Computed values

Formula; Symmetry; Case; Functional; Remark; Maximum spin magnetic moment on a single atom [μ_B]
Sr2FeO3Cl (100) surface; P4/nmm, no. 129; 5.8 Å film; PBEsol; "not the ground state; doubtful: differences from other cells or methods may come from unequal k-meshes, smearings or other settings"; 3.169
rhombohedral AlLaO3; R-3c; neutral Al vacancy, 40-atom cell; PBEsol; -; 0.207
Ba2ZnMoO6; Fm-3m; N substituting for O, 1 in 24; PBE+U; -; 0.251
K2ReICl5; I4mm, no. 107; -; r²SCAN; -; 2.506